First-principles data

r2SCAN gives CdGaAsS (space group R3m) a V/N of 23.9 A^3/atom. r2SCAN gives MgSb2O4 (space group P4_2/mbc) a V/N of 15.4 A^3/atom. r2SCAN+rVV10 gives Pb2Bi2O2S3 (space group C2/m) a V/N of 22.4 A^3/atom. r2SCAN gives Ca12MgZn5 (space group Immm) a V/N of 32.0 A^3/atom.